First-principles data

formula  space group  case  theory  result
Pb2TeS  P4/mmm  (110) surface, 6.3 Å film  PBEsol  avg. NN distance r<sub>NN</sub> 2.829 Å; film thickness t from the outermost nuclear positions 3.595 Å; smallest interatomic separation 2.636 Å
Bi<sub>4</sub>Se<sub>5</sub>Te  C2/m  2D sheet, 2-layer-thick film  PBE+D3(BJ)  avg. NN distance r<sub>NN</sub> 2.917 Å; geometric thickness (center to center of the outermost atoms) 16.92 Å; average interlayer distance d 9.630 Å
NbWSi<sub>4</sub>  Cmmm  (010) slab, 8.0 Å thick film  PBE  avg. NN distance r<sub>NN</sub> 2.548 Å; film thickness t from the outermost nuclear positions 6.400 Å; smallest interatomic separation 2.533 Å
Ni<sub>2</sub>GeSi  Pmc2<sub>1</sub>  (010) slab, 16.9 Å thick film  PBEsol  avg. NN distance r<sub>NN</sub> 2.286 Å; film thickness t from the outermost nuclear positions 15.43 Å; smallest interatomic separation 2.216 Å
HfPtS2Te2  Pm  sheet, 1 layer  PBE+D3(BJ)  avg. NN distance r<sub>NN</sub> 2.531 Å; geometric thickness (center to center of the outermost atoms) 3.333 Å; cell length a 3.750 Å; lattice parameter b 6.152 Å
W<sub>2</sub>MoSi<sub>6</sub>  C2/m  (100) slab, 3.9 Å thick film  PBE  avg. NN distance r<sub>NN</sub> 2.523 Å; film thickness t from the outermost nuclear positions 2.497 Å; smallest interatomic separation 2.481 Å
PdNi  R-3m  (11-20) slab, 8.1 Å thick film  PBE  avg. NN distance r<sub>NN</sub> 2.524 Å; film thickness t from the outermost nuclear positions 6.845 Å; smallest interatomic separation 2.429 Å
Ru  -  (10-10) slab, 4.6 Å thick film  LDA  avg. NN distance r<sub>NN</sub> 2.558 Å; film thickness t from the outermost nuclear positions 2.811 Å; smallest interatomic separation 2.558 Å